Computed values

Compound & Case & Functional & d(C_ads–Co_surf), shortest [angstrom] & d(C_ads–Al_surf), shortest [angstrom] & d(H_ads–Co_surf), shortest [angstrom] & d(N_ads–Al_surf), shortest [angstrom] & d_C–H of the adsorbed species [angstrom] & Maximum C–N bond distance in the adsorbate [angstrom] \\
\hline
adsorbed CH$_3$N(CH$_2$)CH$_2$CH$_2$N(CH$_3$)CH$_3$ on CoAl(110) (mixed Al/Co termination, AlCl precoverage 4.4 nm⁻²) & periodic surface cell of 0.91 square nanometres & rev-vdW-DF2 & 2.04 & 2.48 & 1.68 & 2.11 & 1.19 & 1.51 \\